Calculated properties

- InMg2Ca6 [P-3m1]: r2SCAN unscreened Drude ħω_p 3.20 eV, smallest principal Drude plasma energy ħω_p 3.05 eV, lowest plasmon energy 9.62 eV, plasmonic figure of merit −ε′/ε″ at 633 nm 1.3, solar-weighted absorptance of an optically thick sample 29 %, luminous transmittance T_lum for a 10 nm thin film 52 %
- Hf2ScSb [Cmcm]: r2SCAN unscreened Drude ħω_p 2.67 eV, smallest principal Drude plasma energy ħω_p 2.08 eV, lowest plasmon energy 16.13 eV, solar-weighted absorptance of an optically thick sample 50 %, luminous transmittance T_lum for a 10 nm thin film 32 %, hyperbolic spectral bandwidth Δ(ħω) 0.00 eV
- Hf2NbFe [P4/mmm]: r2SCAN unscreened Drude ħω_p 4.94 eV, smallest principal Drude plasma energy ħω_p 3.75 eV, lowest plasmon energy 18.75 eV, plasmonic figure of merit −ε′/ε″ at 633 nm 0.27, solar-weighted absorptance of an optically thick sample 38 %, luminous transmittance T_lum for a 10 nm thin film 25 %
- ZnCu3Y2 [Fmmm]: r2SCAN unscreened Drude ħω_p 5.15 eV, smallest principal Drude plasma energy ħω_p 4.70 eV, lowest plasmon energy 12.66 eV, plasmonic figure of merit −ε′/ε″ at 633 nm 1.7, solar-weighted absorptance of an optically thick sample 27 %, luminous transmittance T_lum for a 10 nm thin film 48 %
- AcMg2Ag [Cmcm]: r2SCAN unscreened Drude ħω_p 3.69 eV, smallest principal Drude plasma energy ħω_p 3.27 eV, lowest plasmon energy 10.76 eV, plasmonic figure of merit −ε′/ε″ at 633 nm 0.56, solar-weighted absorptance of an optically thick sample 33 %, luminous transmittance T_lum for a 10 nm thin film 23 %
- InPd6La [P4/mmm]: r2SCAN unscreened Drude ħω_p 3.14 eV, lowest plasmon energy 9.76 eV, solar-weighted absorptance of an optically thick sample 44 %, luminous transmittance T_lum for a 10 nm thin film 19 %, hyperbolic spectral bandwidth Δ(ħω) 0.00 eV, average interband ε₂ between 800 and 2500 nm 30
- AlZnAu2 [P4mm]: r2SCAN unscreened Drude ħω_p 6.93 eV, smallest principal Drude plasma energy ħω_p 6.62 eV, lowest plasmon energy 11.09 eV, plasmonic figure of merit −ε′/ε″ at 633 nm 0.46, solar-weighted absorptance of an optically thick sample 32 %, luminous transmittance T_lum for a 10 nm thin film 18 %
- RhSc2Ge2 [P4/mbm]: r2SCAN unscreened Drude ħω_p 3.19 eV, smallest principal Drude plasma energy ħω_p 2.87 eV, lowest plasmon energy 15.85 eV, solar-weighted absorptance of an optically thick sample 51 %, luminous transmittance T_lum for a 10 nm thin film 23 %, hyperbolic spectral bandwidth Δ(ħω) 0.00 eV
- Ni5Sc6Ge [Immm]: r2SCAN unscreened Drude ħω_p 4.60 eV, smallest principal Drude plasma energy ħω_p 4.28 eV, lowest plasmon energy 13.85 eV, solar-weighted absorptance of an optically thick sample 44 %, luminous transmittance T_lum for a 10 nm thin film 43 %, hyperbolic spectral bandwidth Δ(ħω) 0.00 eV
- Sr2CuGa7 [P-4m2]: r2SCAN unscreened Drude ħω_p 4.76 eV, smallest principal Drude plasma energy ħω_p 3.10 eV, lowest plasmon energy 13.01 eV, solar-weighted absorptance of an optically thick sample 39 %, luminous transmittance T_lum for a 10 nm thin film 17 %, hyperbolic spectral bandwidth Δ(ħω) 0.00 eV
- GaHf4Sb [P4/mcc]: r2SCAN unscreened Drude ħω_p 3.27 eV, smallest principal Drude plasma energy ħω_p 2.45 eV, lowest plasmon energy 16.47 eV, solar-weighted absorptance of an optically thick sample 47 %, luminous transmittance T_lum for a 10 nm thin film 26 %, hyperbolic spectral bandwidth Δ(ħω) 0.00 eV
- Co3Mg2Si [P63/mmc]: r2SCAN unscreened Drude ħω_p 2.41 eV, smallest principal Drude plasma energy ħω_p 2.34 eV, lowest plasmon energy 17.32 eV, plasmonic figure of merit −ε′/ε″ at 633 nm 0.26, solar-weighted absorptance of an optically thick sample 40 %, luminous transmittance T_lum for a 10 nm thin film 23 %